According to HSE, TlAs4O6I (space group P6/mmm) has a calculated least direct gap of 4.25 eV.
According to HSE, RbPbF3 (space group Cmcm) has a calculated least direct gap of 5.19 eV.
At the HSE level, TlCuZrSe3 (space group Cmcm, #63) shows a calculated least direct gap of 1.12 eV, a density of 6.79 g/cm³ and an energy above competing phases of -17 meV/atom.
According to r²SCAN+rVV10, CdI2-type FeBr2 has a calculated least direct gap of 0.79 eV.
According to HSE, NaAgO (space group I4/mmm) has a calculated least direct gap of 2.65 eV.
According to HSE06+D3, perovskite KCuF3 (space group I4/mcm) has a calculated least direct gap of 4.51 eV and a density of 3.99 g/cm³.
At the HSE level, Rb2LiInBr6 (space group Fm-3m, #225) shows a calculated least direct gap of 2.86 eV.
According to HSE, ScTaO4 (space group I-4m2, #119) has a calculated least direct gap of 4.57 eV, a density of 6.11 g/cm³ and an energy above competing phases of 12 meV/atom.